crystal, symmetry, system, functional, remark, result, experimental value
tetragonal LaRuZnB₂, I4̄m2, -, r²SCAN, -, formation energy per atom -0.21 eV/atom, -
tetragonal Cs₂PdH₄, I4/mmm, -, HSE, -, formation energy per atom -0.36 eV/atom, -
tetragonal V₂Cu₃Zn, P4/mmm, -, GGA-PBEsol, without LO-TO splitting, ω_max(Γ) 270 cm^-1, -
MoPt4, I4/m, -, HSE12, without LO-TO splitting, ω_max(Γ) 179 cm^-1, -
hexagonal Pt₂Cu₃Al₃, P6̄2m, on the lattice of Ni2Cu3Al3, r²SCAN, -, average nearest-neighbor distance 2.447 Å; Pt-site bond length averaged over the 11 nearest neighbours 2.546 Å, -
PbSn4O9, C2, -, GGA-PBEsol, -, min. optical phonon freq. at Γ (imag. as negative) 25.04 cm^-1; average ε∞ 4.466; long-wavelength refractive index n∞ averaged over polarisation directions 2.113, -
tetragonal tellurium disulfide, P4₁2₁2, -, r²SCAN, -, min. optical phonon freq. at Γ (imag. as negative) 28.64 cm^-1; average ε∞ 11.60; long-wavelength refractive index n∞ averaged over polarisation directions 3.405, -
orthorhombic copper germanium sulphide, Cmc2₁, -, PET-MAD-S 1.6 (machine-learned potential), -, atomic volume 18.3 A^3/atom, -
tetragonal SnSi₂, I4̄m2, at 4 GPa, GGA-PBEsol, without LO-TO splitting, ω_max(Γ) 464 cm^-1, -
LuNbS4, C2/c, -, rVV10, doubtful: it includes the strain energy of another functional's geometry, formation energy per atom -1.39 eV/atom, -
tetragonal dimagnesium silicide, P4/nmm, -, HSE, -, formation energy per atom -0.07 eV/atom, "Mg2Si (cubic, Fm-3m): formation enthalpy -63.59 kJ/mol, or -0.2197 eV/atom"
hexagonal TlBr₂I, P6₃/mmc, -, GGA-PBEsol, -, formation energy per atom -0.59 eV/atom, -